[r2SCAN on HSE06 geometries] 4H-SiC in P63mc, Ru on Si's site, 4H polytype, charge -1, spin 1/2, on the hexagonal site of Si, about Cs symmetry, nucleus: C with 4 Si at 1.88 to 1.90 Å, 4.77 Å from the atom with the most spin, mean of 2 alike: Voronoi atomic spin population ρ = 0.019 electrons
[PBEsol on HSE06 geometries] HfO2 in Pca21, Sc on Hf's site, charge 0, spin 1/2, about C1 symmetry, nucleus: Sc with 7 O at 2.11 to 2.31 Å, part of the defect, 2.16 Å from the atom with the most spin (remark: a lower, rearranged state exists; the electron may be partly the host's own): Voronoi atomic spin population ρ = -0.010 electrons